Computed values

We ran OFR2 on Sc3SbBi2 (P-3m1) (on the lattice of Y3SbBi2) and found that its DOS near E_F (about ±0.2 eV) is 0.170 states/eV per atom.
We ran r2SCAN on LaRu2Si2B (P4/mmm) (on the lattice of LaRu2Al2B) and found that its DOS near E_F (about ±0.2 eV) is 0.425 states/eV per atom, its ħω_p (directional average) is 3.884 eV, its bare in-plane plasma frequency ω_p,ab is 3.478 eV, its bare c-axis plasma frequency ω_p,c is 4.590 eV, its direction-averaged ρλ is 17.42 10⁻¹⁶ Ω m² and its ρλ perpendicular to the c-axis is 20.87 10⁻¹⁶ Ω m².
When CuSi2P3 (Imm2) (at 9 GPa) is calculated with PBEsol (remark: without LO-TO splitting), the highest phonon wavenumber at q = 0 (without LO–TO splitting) is 566 cm⁻¹.
We ran vdW-DF-C09 on V3Al (Pm-3n) and found that its DOS near E_F (about ±0.2 eV) is 1.904 states/eV per atom and its maximum atom-resolved spin moment is 0.001 μ_B.
When Mg2Zn3STe4 (R3m) is calculated with r2SCAN+rVV10, the conduction-band effective mass is 0.22 mₑ.
We ran r2SCAN+SOC on Au5Cu (P-62m) and found that its computed bandgap energy is 0.00 eV.
When NbCoAg (P63/mmc) is calculated with rVV10, the atomic volume is 15.6 Å³/atom.
When Ti2SiGe3 (Amm2) (on the lattice of Mo2SiGe3) is calculated with HSE06, the computed bandgap energy is 0.00 eV.
When SrSnTe2 (R-3m) is calculated with r2SCAN, the enthalpy of formation is -1.10 eV/atom.
We ran r2SCAN on La2SbTe (P4/mmm) and found that its atomic volume is 34.7 Å³/atom.
When Rb3KS2 (P-4m2) is calculated with PBEsol, the static refractive index n(0) averaged over directions is 1.802 and the signed birefringence (n_ε − n_ω) is 0.001.
We ran PBEsol on Sc2ZnGeO6 (R3) (+1.8% shear strain between [11-20] and [1-100]) and found that its lowest zone-center optical phonon frequency (negative if imaginary) is 101.8 cm⁻¹, its average ε_∞ is 4.712 and its static refractive index n(0) averaged over directions is 2.171.